When ZrO2 with the monoclinic P21/c structure and 6.25% cationic substitution by Si (clamped to the polar phase's (111) plane at -2% biaxial strain, in its own lowest orientation, one quasi-random Zr30Si2O64 cell) is calculated with r²SCAN+rVV10 (remark: the monoclinic phase is strongly distorted), the mean Bader charge of Si is 3.29 e, the mean Bader charge of Zr is 2.69 e and the mean Bader charge of O is -1.36 e.